1. CaBiO(CO3)F in Pcca: r²SCAN valence-band separation Ev1 − Ev2 0.00 eV
2. CdInAlTeSe₃ in P1, #1: r2SCAN+rVV10 valence-band separation Ev1 − Ev2 0.19 eV
3. RbLuSe2 in R-3m: r2SCAN+rVV10 valence-band separation Ev1 − Ev2 0.00 eV
4. Hf₇TiO₁₆ in P1, #1: r²SCAN valence-band separation Ev1 − Ev2 0.04 eV
5. MgIn₂GeO₆ in R3, #146: r²SCAN valence-band separation Ev1 − Ev2 0.00 eV
6. Re3S4Br in P21/c: r²SCAN valence-band separation Ev1 − Ev2 0.00 eV
7. kuznetsovite (Hg₃(AsO₄)Cl): r²SCAN valence-band separation Ev1 − Ev2 0.00 eV
8. β-moly disilicide: r²SCAN valence-band separation Ev1 − Ev2 1.16 eV
9. Ba₂ZnHfS₅ in Cmc2₁, #36: r2SCAN+rVV10 valence-band separation Ev1 − Ev2 0.02 eV
10. HgZn(SeCN)4 in I-4: r²SCAN valence-band separation Ev1 − Ev2 0.05 eV
11. KYP4O12 in C2/c: r²SCAN valence-band separation Ev1 − Ev2 0.01 eV
12. C₅H₅N₉ in P-1, #2: r2SCAN+rVV10 valence-band separation Ev1 − Ev2 0.00 eV
13. LuAgO₂ in P6₃/mmc, #194: r²SCAN valence-band separation Ev1 − Ev2 0.00 eV
14. AlGeO3 in P-31m: r²SCAN valence-band separation Ev1 − Ev2 0.73 eV
15. Sn₄OF₆ in P2₁2₁2₁, #19: r²SCAN valence-band separation Ev1 − Ev2 0.00 eV
16. LaSi₃N₅ in P2₁2₁2₁, #19: r²SCAN valence-band separation Ev1 − Ev2 0.00 eV